Compound; Space group; Case; expt.; Functional; Remark; Result
LaPd2Sb2; P4/nmm, tetragonal; (100) slab, 9.4 Å film; -; DFT-PBE; -; "average nearest-neighbour interatomic distance 2.758 angstrom; z_max − z_min of the slab's atomic positions 7.672 angstrom; minimum interatomic distance 2.608 angstrom"
ZnIn2S4; -; neutral S vacancy (next to 3 In and 1 Zn) in a sheet, 28-atom cell; -; DFT-PBE; -; "thickness t measured between outermost atomic centres 9.783 angstrom; average outward displacement of the defect's nearest neighbors -0.264 angstrom; maximum host-atom displacement Δr_max 1.267 angstrom"
Nb4CP3; P3m1, trigonal; neutral Nb vacancy (site 7 of 8), 48-atom cell, from the pure elements; -; r2SCAN+rVV10; doubtful: it includes the strain energy of another functional's geometry; formation energy 1.6 eV
K4HfCS6; Imm2, orthorhombic; (010) slab, 17.0 Å film; -; DFT (LDA); -; EA 2.9 eV
Ru2Ir2CuAl3; I-4m2, tetragonal; Ge substituting for Al (site 2 of 2), 16.7% Ge; -; vdW-DF-C09; doubtful; N(E) within ~0.4 eV of E_F 0.657 states/eV per atom
TiNbRuAl2; I4mm, tetragonal; (110) slab, 4.3 Å film; -; DFT-r2SCAN; -; specific surface energy 1.8 J/m2
alpha-Ge; -; -; shear modulus = 54.8 GPa, Young's modulus = 132 GPa, C11 = 129 GPa (diamond), C12 = 48.26 GPa (diamond, single crystal, 298 K, adiabatic), C44 = 67.1 GPa (single crystal, 298 K), Poisson's ratio = 0.279; PET-MAD-S 1.6 (machine-learned potential); -; "polycrystalline shear modulus in the Voigt-Reuss-Hill approximation 35.90 GPa; Hill Young's modulus E_H 89.74 GPa; stiffness matrix element C11 95.18 GPa; stiffness matrix element C12 42.14 GPa; stiffness matrix element C44 43.97 GPa; isotropic Poisson ratio (VRH) 0.250"
SnSi3C4; P3m1; -; -; DFT-HSE06; -; "theoretical largest gap near E_F 1.913 eV; theoretical energy separation between the highest filled and lowest empty states 1.913 eV"
NaScHgCd; P4mm, tetragonal; neutral Na-on-Cd antisite, 32-atom cell; -; DFT-PBEsol; -; N(E) within ~0.4 eV of E_F 0.705 states/eV per atom
δ′-Ti2N; -; (110) slab, 4.4 Å film; -; DFT-PBE; -; N(E) within ~0.2 eV of E_F 1.312 states/eV per atom
rock-salt PbS; -; (001) slab, 11.8 Å film; bulk PbS (rocksalt, Fm-3m): smallest direct gap = 0.41 eV (300 K); DFT-PBEsol; -; theoretical smallest valence-to-conduction band gap at the same k-point 1.114 eV
Ge5S2Te3; Cm, monoclinic; neutral S vacancy (site 1 of 2), 30-atom cell, from the pure elements; -; PET-OMat-S (machine-learned potential); -; formation energy 2.0 eV
LiAlSi; P4/nmm; Cd substituting for Al, 6.25% Cd; -; DFT-r2SCAN; -; "a-axis length 3.999 angstrom; c-axis lattice parameter 6.714 angstrom; mean dopant–neighbour distance over the 12 closest atoms 2.876 angstrom; ΔV/V (per-atom volumes) 0.692 %"
Ta2C; -; (10-10) surface slab, about 8 Å thick, with Nb for the outermost Ta; -; RPBE; -; workfunction 3.1 eV
W2MoN3; Cm; -; -; r2SCAN+D3(BJ); -; N(E) within ~0.4 eV of E_F 0.505 states/eV per atom
CsCl-type RuSi; Pm-3m; (110) surface, 16.6 Å film; -; DFT-PBE; doubtful; N(E) within ~0.2 eV of E_F 0.318 states/eV per atom
VF4; -; sheet; -; RPBE; -; ionisation energy 7.4 eV
AlB3N4; Pm; Hg substituting for Al, 1 in 4; -; DFT (LDA); -; "theoretical largest gap near E_F 1.594 eV; theoretical energy separation between the highest filled and lowest empty states 0.091 eV"
tolbachite (CuCl2); -; two-dimensional crystal, 1 layer; -; PBE+D3(BJ); -; cleavage energy E_cl 0.2 J/m2
CoNiSi2; Pmc2_1, orthorhombic; -; -; PET-OMat-S (machine-learned potential); -; cell volume per atom 12 Å3/atom
TiAsCl; P3m1, trigonal; vanadium substituting for Ti, under -1% of biaxial strain in the (0001) plane, 1 in 9; -; PBE+D3(BJ); doubtful: the moment doesn't fit the electron count, so bands are partly filled on this k-mesh; "total spin magnetic moment of the cell 0.546 μB; max. atomic spin moment m_s 0.391 μB"
NbTe4; P4/mcc, tetragonal; -; band gap = 0 eV (metallic, no gap); DFT (LDA); -; theoretical E_g 0.0 eV
La2GeSi; Amm2, orthorhombic; neutral La vacancy (7-fold site), 32-atom cell, from the pure elements; -; DFT-PBE; -; formation energy 2.8 eV
TiV3O8; P2/m, monoclinic; P substituting for O (site 3 of 4), 12.5% P; -; DFT-PBE; -; "N(E) within ~0.4 eV of E_F 0.414 states/eV per atom; spin polarization P close to the Fermi level 76.63 %; total spin magnetic moment of the cell 4.021 μB; max. atomic spin moment m_s 1.232 μB"